Computed values

Task: estimate the r²SCAN with HSE06's shift result for HfO2-ZrO2-SiO2-TiO2 glass (molar ratio 76:11:7:6) (remark: a learned potential made the glass).
Answer: theoretical optical gap E_opt from Tauc extrapolation 4.627 eV and index of refraction (n) for 633 nm light 2.081

Q: What does r²SCAN with HSE06's shift give for HfO2-Al2O3-ZrO2 glass (molar ratio 88.3:6.4:5.3) (remark: a learned potential made the glass)?
A: The theoretical optical gap E_opt from Tauc extrapolation is 5.549 eV and the index of refraction (n) for 633 nm light is 2.076.